AMSET without the carriers' screening of phonons (r2SCAN's bands fitted to HSE06's, with spin-orbit coupling) run on AgAuAs2Te2 (C2, #5) finished: p-type Seebeck coefficient S (10¹⁹ cm⁻³, 600 K, AMSET) = 440 uV/K, polar optical phonon scattering rate of holes in the pure crystal at 600 K = 16.6 per ps
AMSET without the carriers' screening of phonons (r2SCAN's bands fitted to HSE06's, with spin-orbit coupling) run on Bi2Nb3Te5 (I-43m, #217), temperature: 600, bands: hse06, carriers: holes, doping: 19 finished: p-type Seebeck coefficient S (10¹⁹ cm⁻³, 600 K, AMSET) = 460 uV/K, p-type PF_max (AMSET, 600 K) = 86.7 μW/(cm K²), p-type PF_max (AMSET, best axis, 600 K) = 86.7 μW/(cm K²), p-type power factor anisotropy at 600 K (AMSET, best-axis peak over worst-axis value at the same doping) = 1.0, p-type zT_max at 600 K for an assumed κ_lat = 2.17
AMSET without the carriers' screening of phonons (r2SCAN's bands fitted to HSE06's, with spin-orbit coupling) run on BaNiC2 (P41), temperature: 600, bands: hse06, carriers: holes, doping: 19 finished: p-type Seebeck coefficient S (10¹⁹ cm⁻³, 600 K, AMSET) = 577 uV/K, p-type PF_max (AMSET, 600 K) = 20.1 μW/(cm K²), p-type PF_max (AMSET, best axis, 600 K) = 30.6 μW/(cm K²), p-type power factor anisotropy at 600 K (AMSET, best-axis peak over worst-axis value at the same doping) = 2.1, p-type zT_max at 600 K for an assumed κ_lat = 0.79
AMSET without the carriers' screening of phonons (r2SCAN's bands fitted to HSE06's, with spin-orbit coupling) run on BiScTe3 (Pnma, #62), temperature: 600, bands: hse06, carriers: holes, doping: 19 finished: p-type Seebeck coefficient S (10¹⁹ cm⁻³, 600 K, AMSET) = 398 uV/K, p-type PF_max (AMSET, 600 K) = 6.7 μW/(cm K²), p-type PF_max (AMSET, best axis, 600 K) = 17.8 μW/(cm K²), p-type power factor anisotropy at 600 K (AMSET, best-axis peak over worst-axis value at the same doping) = 14.5, p-type zT_max at 600 K for an assumed κ_lat = 0.33
AMSET without the carriers' screening of phonons (r2SCAN's bands fitted to HSE06's, with spin-orbit coupling) run on sulvanite-type copper tantalum telluride, temperature: 600, bands: hse06, carriers: holes, doping: 19 finished: p-type Seebeck coefficient S (10¹⁹ cm⁻³, 600 K, AMSET) = 365 uV/K